* triniobium aluminide (Nb3Al) (Pm-3n), freestanding nanowire (growth direction [100], diameter 0.83 nm), 16 atoms per repeat, as Al4Nb12, 300 K, current along the wire: RPBE on rescaled r2SCAN geometries (remark: not checked against measurements; very sensitive to the Fermi level) Sharvin conductance at a Fermi-level offset of -0.2 eV 4.31 G₀, Sharvin conductance at a Fermi-level offset of -0.1 eV 3.55 G₀, Sharvin conductance at a Fermi-level offset of +0.1 eV 4.79 G₀, Sharvin conductance at a Fermi-level offset of +0.2 eV 4.72 G₀
* Al3Ir (P63/mmc), freestanding nanowire (growth direction [0001], diameter 0.45 nm), 8 atoms per repeat, as Al6Ir2, 300 K, current along the wire: PBEsol + non-self-consistent spin-orbit coupling on rescaled r2SCAN geometries (remark: not checked against measurements; partly reconstructed from the ideal cut; run without spin, though it may be magnetic) Sharvin conductance at a Fermi-level offset of -0.2 eV 1.98 G₀, Sharvin conductance at a Fermi-level offset of -0.1 eV 2.02 G₀, Sharvin conductance at a Fermi-level offset of +0.1 eV 1.36 G₀, Sharvin conductance at a Fermi-level offset of +0.2 eV 2.31 G₀
* W2N (I41/amd), free-standing 0.57 nm diameter [100] nanowire, 9 atoms per repeat, as W6N3, 300 K, current along the wire: PBEsol on rescaled r2SCAN geometries (remark: not checked against measurements; partly reconstructed from the ideal cut) ballistic conductance 1.01 G₀, Sharvin conductance per unit area 0.313 ×10¹⁵ S/m², ratio of ballistic conductance per cross-sectional area to that of the bulk 0.341, electrical conductivity normalized to the bulk value for the same constant relaxation time 0.150, majority-spin ballistic conductance fraction G_maj/(G_maj + G_min) 51 %
* titanium (Ti) (P63/mmc), freestanding nanowire (growth direction [10-10], diameter 0.59 nm), 8 atoms per repeat, 300 K, current along the wire: RPBE on rescaled r2SCAN geometries (remark: not checked against measurements; partly reconstructed from the ideal cut) Sharvin conductance at a Fermi-level offset of -0.2 eV 2.36 G₀, Sharvin conductance at a Fermi-level offset of -0.1 eV 1.18 G₀, Sharvin conductance at a Fermi-level offset of +0.1 eV 0.735 G₀, Sharvin conductance at a Fermi-level offset of +0.2 eV 0.824 G₀
* tantalum disilicide (TaSi2) (P6222), freestanding nanowire (growth direction [10-10], diameter 0.82 nm), 30 atoms per repeat, as Ta10Si20, 300 K, current along the wire: PBEsol + non-self-consistent spin-orbit coupling on rescaled r2SCAN geometries (remark: not checked against measurements) ballistic conductance 2.32 G₀, Sharvin conductance per unit area 0.345 ×10¹⁵ S/m², ratio of ballistic conductance per cross-sectional area to that of the bulk 0.962, electrical conductivity normalized to the bulk value for the same constant relaxation time 0.743
* OsAl (Pm-3m), free-standing 0.83 nm diameter [100] nanowire, 12 atoms per repeat, as Al6Os6, 300 K, current along the wire: r²SCAN (remark: not checked against measurements; magnetic here, unlike the bulk, perhaps spuriously; functionals differ widely on its moments; its moments gain little, and may vanish with more k-points) Sharvin conductance at a Fermi-level offset of -0.2 eV 8.26 G₀, Sharvin conductance at a Fermi-level offset of -0.1 eV 7.66 G₀, Sharvin conductance at a Fermi-level offset of +0.1 eV 7.87 G₀, Sharvin conductance at a Fermi-level offset of +0.2 eV 8.13 G₀
* Ni2Al3 (P-3m1), freestanding nanowire (growth direction [2-1-10], diameter 0.85 nm), 17 atoms per repeat, as Al10Ni7, 300 K, current along the wire: r²SCAN (remark: not checked against measurements) ballistic conductance 3.14 G₀, Sharvin conductance per unit area 0.424 ×10¹⁵ S/m², ratio of ballistic conductance per cross-sectional area to that of the bulk 0.745, electrical conductivity normalized to the bulk value for the same constant relaxation time 0.270
* trimolybdenum silicide (Mo3Si) (Pm-3n), freestanding nanowire (growth direction [110], diameter 0.64 nm), 15 atoms per repeat, as Mo11Si4, 300 K, current along the wire: PBEsol on rescaled r2SCAN geometries (remark: not checked against measurements; functionals differ widely on its moments; its moments gain little, and may vanish with more k-points) ballistic conductance 2.04 G₀, Sharvin conductance per unit area 0.504 ×10¹⁵ S/m², ratio of ballistic conductance per cross-sectional area to that of the bulk 0.654, electrical conductivity normalized to the bulk value for the same constant relaxation time 0.172
* gold (Au) (Fm-3m), freestanding nanowire (growth direction [110], diameter 2.05 nm), 55 atoms per repeat, 300 K, current along the wire: RPBE on rescaled r2SCAN geometries (remark: not checked against measurements) Sharvin conductance at a Fermi-level offset of -0.2 eV 37.4 G₀, Sharvin conductance at a Fermi-level offset of -0.1 eV 37.0 G₀, Sharvin conductance at a Fermi-level offset of +0.1 eV 37.5 G₀, Sharvin conductance at a Fermi-level offset of +0.2 eV 38.4 G₀
* purple gold (AuAl2) (Fm-3m), freestanding nanowire (growth direction [100], diameter 0.48 nm), 6 atoms per repeat, as Al4Au2, 300 K, current along the wire: PBEsol + non-self-consistent spin-orbit coupling on rescaled r2SCAN geometries (remark: not checked against measurements; gapped, so only thermal carriers conduct and the value is very unsure) ballistic conductance 0.441 G₀, Sharvin conductance per unit area 0.190 ×10¹⁵ S/m², ratio of ballistic conductance per cross-sectional area to that of the bulk 0.287, electrical conductivity normalized to the bulk value for the same constant relaxation time 0.0913
* dimolybdenum nitride (Mo2N) (I41/amd), freestanding nanowire (growth direction [100], diameter 0.93 nm), 24 atoms per repeat, as Mo16N8, 300 K, current along the wire: r²SCAN (remark: not checked against measurements) ballistic conductance 5.60 G₀, Sharvin conductance per unit area 0.643 ×10¹⁵ S/m², ratio of ballistic conductance per cross-sectional area to that of the bulk 0.697, electrical conductivity normalized to the bulk value for the same constant relaxation time 0.594
* Ru2Al3 (I4/mmm), freestanding nanowire (growth direction [100], diameter 0.47 nm), 4 atoms per repeat, as Al2Ru2, 300 K, current along the wire: r²SCAN (remark: not checked against measurements; magnetic here, unlike the bulk, perhaps spuriously; functionals differ widely on its moments; another spin state competes) Sharvin conductance at a Fermi-level offset of -0.2 eV 2.50 G₀, Sharvin conductance at a Fermi-level offset of -0.1 eV 2.53 G₀, Sharvin conductance at a Fermi-level offset of +0.1 eV 3.59 G₀, Sharvin conductance at a Fermi-level offset of +0.2 eV 4.27 G₀